Q: What does DFT-LDA give for Ti2ZrMoSi4 [Pm] (under uniaxial strain of +1.2% in the [100] direction)?
A: The density of states within about 0.2 eV of the Fermi level is 0.520 states/eV per atom, the energy relative to the unstrained cell is 1.822 meV/atom and the uniaxial stress, positive in tension is 3.363 GPa.